{"formula": "reaction GeCl(NH₂)₃(g) + e⁻ → GeCl(NH₂)₂⁺(g) + NH₂(g) + 2e⁻", "xc": "B2GP-PLYP-D3(BJ)//ωB97X-D3(BJ)", "remark": "not checked against measurements", "thermochemical threshold Eth(0 K) [eV]": 10.48}